{"compound": "C54 titanium disilicide", "system": "(110) surface, 8.2 Å film", "method": "PET-OMat-S (machine-learned potential)", "surface formation energy [J/m2]": 2.16}
{"compound": "Sc2Ga3Al3N8", "space_group": "Pm, #6", "system": "V_N^{0} (next to 1 Al and 3 Sc), 32-atom cell", "method": "GGA-PBEsol", "maximum site-projected spin moment [Bohr magnetons]": 0.178}